Simulation summary

Formula, Symmetry, Theory, Result
orthorhombic Sc5Rh3, "Cmmm, orthorhombic", r2SCAN, reflectance (450 nm) 46 %; reflectance (550 nm) 46 %; reflectance (633 nm) 52 %; reflectance (650 nm) 53 %
trigonal CoAlPaO6, "P312, trigonal", r2SCAN+U, field gradient Vzz (Co) 14.6 ×10²¹ V/m²; field gradient's asymmetry (Co) 0.00; quadrupole coupling size (Co) 148 MHz; highest NQR line (Co) 31.7 MHz; field gradient Vzz (Al) 0.41 ×10²¹ V/m²; field gradient's asymmetry (Al) 0.00
orthorhombic NaRhGeO4, "Imma, orthorhombic", r2SCAN, gap slope with pressure 17.6 meV/GPa; theoretical gap slope with log volume -2.74 eV; theoretical least direct gap slope with log volume -3.31 eV; hydrostatic bulk modulus 155 GPa
tetragonal Ra2NiCoS4, "P4mm, tetragonal", r2SCAN, mean Bader basin volume (Ra) 29.5 Å³; mean Bader basin volume (Ni) 11.6 Å³; mean Bader basin volume (Co) 11.7 Å³; mean Bader basin volume (S) 27.6 Å³
orthorhombic KIn2Sn2Br7, "Imm2, orthorhombic", r2SCAN+rVV10, mean Bader basin volume (K) 24.2 Å³; mean Bader basin volume (In) 30.9 Å³; mean Bader basin volume (Sn) 23.3 Å³; mean Bader basin volume (Br) 40.3 Å³
orthorhombic Mg2Pd3Au, "Cmmm, orthorhombic", r2SCAN, unscreened plasma energy of free electrons 6.01 eV; least unscreened plasma energy over polarisations 5.33 eV; plasmonic quality −ε1/ε2 at 633 nm 0.51; sunlight absorbed by an opaque piece 35 %; daylight through a 10 nm film 31 %; width of hyperbolic range 0.00 eV
ZrTi2Zn9, R-3m, r2SCAN, theoretical band gap 0.00 eV
monoclinic Sr6Ga2RuO12, "C2/m, monoclinic", r2SCAN, "electrons per atom (filled shells, Ga 4s) 0.5; band centre from the valence band top (filled shells, Ga 4s) -5.91 eV; electrons per atom (filled shells, Ga 4p) 0.7; band centre from the valence band top (filled shells, Ga 4p) -3.56 eV; electrons per atom (filled shells, Ru 4d) 5.5; band centre from the valence band top (filled shells, Ru 4d) -4.68 eV"
tetragonal La2Pd3CuSn4, "P-4m2, tetragonal", r2SCAN, resistivity times mean free path along worst axis 22.0 ×10⁻¹⁶ Ω m²
orthorhombic SrMg4Au, "Pmma, orthorhombic", r2SCAN, states at the Fermi level 0.44 per eV per atom
monoclinic C13H13N3O2, "P2_1, monoclinic", r2SCAN+rVV10 shifted to the HSE06 gap, refractive index at long wavelengths 1.87; electronic permittivity 3.48; refractive index at 589 nm 2.00; birefringence at long wavelengths 0.223; birefringence at 589 nm 0.363; Abbe number 5.1
Cs3Hg2F9, P-3m1, r2SCAN, elastic constant (C11) 39.9 GPa; elastic constant (C12) 17.0 GPa; elastic constant (C13) 15.6 GPa; elastic constant (C33) 34.7 GPa; elastic constant (C44) 9.0 GPa; elastic constant (C14) 0.1 GPa
tetragonal Ba2Zn3Ga4Ge, "P-4m2, tetragonal", r2SCAN, interband ε2 (3 eV) 16; interband ε2 (5 eV) 5.7
rhombohedral In3Ga2F9, "R-3c, rhombohedral", r2SCAN, density 4.72 g/cm³
trigonal CsHgScBr6, "P312, trigonal", r2SCAN+rVV10 shifted to the HSE06 gap, refractive index at long wavelengths 1.86; electronic permittivity 3.46; refractive index at 589 nm 1.93; birefringence at long wavelengths 0.048; birefringence at 589 nm 0.071; Abbe number 15
monoclinic C2HO2Cl3, "P2_1/c, monoclinic", r2SCAN+rVV10 shifted to the HSE06 gap, refractive index at long wavelengths 1.65; electronic permittivity 2.73; refractive index at 589 nm 1.67; birefringence at long wavelengths 0.110; birefringence at 589 nm 0.116; Abbe number 49
cubic RbNa3Ca4Br12, "Im-3, cubic", r2SCAN+rVV10, volume 31.6 Å³ per atom
YCuSnS3, Cmcm, r2SCAN, "electrons per atom (filled shells, S 3p) 4.8; band centre from the valence band top (filled shells, S 3p) -3.15 eV"
monoclinic Li4CoPoO6, "C2, monoclinic", r2SCAN+U, energy above hull 41 meV/atom; density 5.54 g/cm³; formation energy with spin-orbit coupling -1.619 eV/atom
rhombohedral K4PaPu3S8, "R-3m, rhombohedral", HSE06, theoretical gap of one spin 3.87 eV
orthorhombic SrAgScTe3, "Cmcm, orthorhombic", r2SCAN+rVV10, gap slope with pressure -39.8 meV/GPa; theoretical gap slope with log volume 1.77 eV; theoretical least direct gap slope with log volume 1.32 eV; hydrostatic bulk modulus 44.4 GPa
triclinic Mn7F18, "P-1, triclinic", r2SCAN+U, gap slope with pressure -27.3 meV/GPa; theoretical gap slope with log volume 0.65 eV; theoretical least direct gap slope with log volume 0.60 eV; log moment slope with log volume 0.02; hydrostatic bulk modulus 23.9 GPa
monoclinic VNi2Rh6, "C2/m, monoclinic", r2SCAN, bulk modulus 248 GPa
triclinic C24H30N8NiO12, "P-1, triclinic", r2SCAN+rVV10, site moments (Ni) 1.40 μB